Simulation summary

MgCd₂ZnS₄ (112̄0) surface (P3m1), slab thickness = 8.0 Å by PBEsol → E_vac − E_VBM 6.2 eV